{"formula": "gamma-lead tetragermanate", "case": "+3.6% strain applied along the [100] axis", "xc": "PET-MAD-S 1.6 (machine-learned potential)", "energy relative to the unstrained cell [meV/atom]": 6.502, "uniaxial stress, positive in tension [GPa]": 4.518}
{"formula": "ZrTiSe2H2Br2", "sg": "R3m", "case": "-2.25% isotropic strain within the (0001) plane", "xc": "rev-vdW-DF2", "energy relative to the unstrained cell [meV/atom]": 11.62, "mean in-plane stress, positive in tension [GPa]": -4.729}
{"formula": "CoPt2Cu2", "sg": "P-3m1", "case": "-2.4% strain applied along the [0001] axis", "xc": "PET-OMat-S (machine-learned potential)", "energy relative to the unstrained cell [meV/atom]": 6.383, "uniaxial stress, positive in tension [GPa]": -6.358}
{"formula": "beta-MnO2", "sg": "P42/mnm", "case": "+1.5% biaxial strain in the (001) plane", "xc": "MACE-MPA-0 (machine-learned potential)", "energy relative to the unstrained cell [meV/atom]": 3.374, "mean in-plane stress, positive in tension [GPa]": 3.550}